Simulation summary

[r2SCAN meta-GGA] Y3Pd2CuAl3 (space group P-62m): imaginary dielectric function ε_2 (interband only) at 3 eV = 12, imaginary dielectric function ε_2 (interband only) at 5 eV = 7.4